Within DD-RSH-CAM, S on N's site in α-Si3N4 [P31c] (on the 6c site with 3 Si neighbours at a mean 1.73 Å) is found to have a nearest-neighbour distance dNN of S (neighbour: Si), charge -4 of 2.33 Å and an off-centre displacement of the S atom at charge -4 of 2.11 Å.